At the r2SCAN+U level, rhombohedral Y2Co2O7 (space group R-3) shows a hole effective mass in the ab plane of 4.4 m_e and a mh* along c of 4.3 m_e.
According to r2SCAN, tetragonal K5AuF8 (space group I-4) has a mh* along c of 38 m_e.
According to r2SCAN+rVV10, triclinic Ba3(BO3)Br3 (space group P-1) has a hole effective mass at 12° from the normal to the ac plane of 23 m_e.
At the r2SCAN level, orthorhombic Ce2US6 (space group Immm) shows a hole effective mass along b of 12 m_e, a mh* along c of 17 m_e and an a-axis hole effective mass of 17 m_e.